Simulation summary

Formula, Space group, Case, experiment, Functional, Remark, Calculated energy gap [eV]
cubic BeSc3PS4, #215, -, -, HSE06, -, 2.12
tetragonal In2AlNSb2, #119, -1% equibiaxial strain in (001), -, LAK, -, 0.00
hexagonal Al4AsPTe3, #187, -, -, PBE+D3(BJ), -, 0.00
SnSe, -, sheet, -, HSE06@PBE, -, 1.31
defect chalcopyrite HgGa2S4, -, "+2% [001] uniaxial strain, lateral dimensions fixed", "unstrained HgGa2S4 (I-4): band gap 2.84 eV (300 K, same data interpreted as direct gap, unpolarized, optical measurements)", SCAN, -, 2.05
Ge4SSeTe2, Pm, -2% biaxial strain in the (001) plane, -, GW (G₀W₀@PBE), -, 0.35
trigonal MgCd5S6, #157, uniaxial [0001] strain of +3%, -, r2SCAN, -, 1.85
rock-salt BaSe, Fm-3m, "+3.6% uniaxial strain along [111], other dimensions held", unstrained BaSe (Fm-3m): band gap 3.7 eV, PBEsol, -, 1.86
monoclinic SiSe2, #5, -, SiSe2 (phase not stated): band gap 2.4 eV, r2SCAN, -, 1.78
tetragonal ordered In0.5Al0.5Sb, #122, "+3% biaxial strain parallel to (001), zero out-of-plane strain", -, HSE06, -, 0.68
tetragonal Ba2NbSnSe6, #123, -, -, PBE, -, 0.00
monoclinic ordered Sn0.25Ge0.125Si0.625, #8, -, -, HSEsol, doubtful: the gap is so narrow that the bands may be crossed or inverted, 0.14
monoclinic ScCu2AlO4, #12, -, -, r²SCAN0, -, 4.38
Zr2CSn MAX phase, -, +1.5% equibiaxial strain in (0001), -, revTPSS, -, 0.00
monoclinic PtSSe, #12, -2.4% equibiaxial strain in (001), -, PBE+D3(BJ), -, 0.00
tetragonal TiO2, #137, -, TiO2 (phase not stated): band gap 3.2 eV (pure), HSE06, -, 3.97
orthorhombic Ru2IrCuAl4, #47, -, -, WC, -, 0.00
orthorhombic W2O3S3, #35, P = 1 GPa, -, PBE, -, 0.00
rhombohedral Sc4In3N7, #166, R-3m atomic arrangement with 14% mixed pairs, -, PBE, -, 0.54
orthorhombic ordered Ge0.375Si0.625, #35, -, -, LDA, -, 0.40
cubic AlAs, #216, same cell size and shape as AlP, unstrained AlAs (F-43m): band gap 2.16 eV (approximate), PBEsol, -, 1.18
monoclinic GeSi2N4, #6, uniaxial [001] strain of -2%, -, HSE06@PBE, -, 4.87
Mg4ZrN4, P-43m, -, -, GW (G₀W₀@PBE), -, 3.49
hexagonal Sc2AgTiN4, #187, -1% equibiaxial strain in (0001), -, PBEsol, -, 0.00